DFT results

According to DFT-LDA, WOSe [P-6m2] has a bulk modulus K of 89 GPa.
At the MACE-MPA-0 (machine-learned potential) level, Zn4AgNi3 [Cmmm] shows a bulk modulus K of 120 GPa.
According to PET-OMat-S (machine-learned potential), Hf6CN5 [C2/m] has a bulk modulus K of 251 GPa.
According to MACE-MPA-0 (machine-learned potential), AgAl [P4/mmm] has a bulk modulus K of 77 GPa.